Calculated properties

SevenNet-0 (machine-learned potential) predicts that tetragonal Ag3Pt2 (P4_2/m) has an elastic stiffness coefficient c44 of 42.59 GPa, a Hill-averaged Poisson ratio of 0.405, a longitudinal wave speed cL in a polycrystal of 3.396 km s⁻¹, a vt (polycrystal) of 1.358 km s⁻¹ and a Debye temperature from elastic constants of 178.0 K. EAM (force field) predicts that tetragonal Cu3Zr4 (I4/mmm) has an elastic stiffness coefficient c44 of 49.95 GPa, a Hill-averaged Poisson ratio of 0.283, a longitudinal wave speed cL in a polycrystal of 4.529 km s⁻¹, a vt (polycrystal) of 2.491 km s⁻¹ and a Debye temperature from elastic constants of 313.7 K. GGA-PBEsol predicts that trigonal O6SnWZn (P-31c) has an elastic stiffness coefficient c44 of 96.97 GPa, a Hill-averaged Poisson ratio of 0.313, a longitudinal wave speed cL in a polycrystal of 6.269 km s⁻¹, a vt (polycrystal) of 3.273 km s⁻¹ and a Debye temperature from elastic constants of 486.7 K. SevenNet-0 (machine-learned potential) gives tetragonal AgCuGe2La (I-4m2) an elastic stiffness coefficient c44 of 27.11 GPa, a Hill-averaged Poisson ratio of 0.363, a longitudinal wave speed cL in a polycrystal of 3.932 km s⁻¹, a vt (polycrystal) of 1.822 km s⁻¹ and a Debye temperature from elastic constants of 225.2 K.